| crystal | space group | system | method | remark | surface energy [J/m²] | observed |
|---|---|---|---|---|---|---|
| AlCoFeV | F-43m | (110) surface plane, 5.9-Å-thick slab | LDA | - | 2.73 | - |
| AlInCu$_{2}$O$_{4}$ | P-3m1 | (10-10) surface plane, 5.3-Å-thick slab | r2SCAN+rVV10 | doubtful: it includes the strain energy of another functional's geometry | 0.94 | - |
| BiSb (bismuth antimonide) | R3m | (11-20) surface plane, 8.8-Å-thick slab | LDA | - | 0.44 | - |
| tetragonal tungsten monoboride | - | (110) surface plane, 5.6-Å-thick slab | SevenNet-0 (machine-learned potential) | - | 2.35 | - |
| FeCo | Cmmm | (010) surface plane, 8.1-Å-thick slab | PBE | - | 2.26 | - |
| white tin (elemental tin) | - | (100) surface plane, 11.9-Å-thick slab | PBE | - | 0.37 | Sn (I41/amd): mean surface energy 0.673 J/m² (at melting point, in vacuum, zero creep) |
| L12 Pd$_{3}$La | - | (111) surface plane, 7.2-Å-thick slab | PBEsol | - | 1.34 | - |
| cristobalite-type boron arsenate | I-4 | (100) surface plane, 4.6-Å-thick slab | SevenNet-0+D3(BJ) (machine-learned potential) | - | 1.52 | - |
| NaBiSe2 | R3m | (11-20) surface, 9.8 Å film | PBE | doubtful: it includes the strain energy of another functional's geometry | 0.07 | - |
| L12 Al$_{3}$Li | - | (111) surface plane, 20.9-Å-thick slab | PBE | - | 0.81 | - |
| GaAl$_{2}$P$_{2}$As | Imm2 | (010) surface plane, 17.6-Å-thick slab | PBE | doubtful: it includes the strain energy of another functional's geometry | 0.93 | - |
| L12 La3In | Pm-3m | (111) surface, 8.8 Å film | PET-OMat-S (machine-learned potential) | - | 0.61 | - |
| beta-gallia | - | (100) surface plane, 17.9-Å-thick slab | SevenNet-l3i5+D3(BJ) (machine-learned potential) | - | 0.72 | - |
| Ti$_{2}$SiGe | C2/m | (100) surface plane, 8.7-Å-thick slab | PBE | doubtful: it includes the strain energy of another functional's geometry | 1.00 | - |
| Al$_{4}$N$_{3}$F$_{3}$ | C2 | (100) surface plane, 12.3-Å-thick slab | PBE | - | 1.68 | - |
| TiZrN$_{2}$ | P4/mmm | (110) surface plane, 11.1-Å-thick slab | PBE | - | 1.19 | - |
| w-boron nitride | - | (10-10) surface plane, 4.4-Å-thick slab | non-SCC DFTB+LJ (tight binding) | - | -1.21 | - |
| TiNbN2 | P3m1 | (11-20) surface, 4.8 Å film | PBEsol | doubtful: it includes the strain energy of another functional's geometry | 1.60 | - |
| MoNbN$_{2}$ | P-6m2 | (11-20) surface plane, 8.7-Å-thick slab | PET-OMAD-S (machine-learned potential) | - | 2.39 | - |
| Ta$_{2}$HfC$_{3}$ | I4/mmm | (001) surface plane, 13.5-Å-thick slab | PBEsol | - | 1.88 | - |
| WCoP | Pnma | (010) surface plane, 5.6-Å-thick slab | PBE | - | 2.43 | - |
| zinc-blende CdSe | F-43m | (110) surface, 11.0 Å film | optB88-vdW | doubtful: it includes the strain energy of another functional's geometry | 0.43 | - |
| NbZr$_{2}$N$_{3}$ | P-3m1 | (10-10) surface plane, 5.5-Å-thick slab | PBEsol | - | 2.64 | - |
| NiMo | P4/nmm | (001) surface plane, 10.9-Å-thick slab | PBEsol | doubtful: it includes the strain energy of another functional's geometry | 3.93 | - |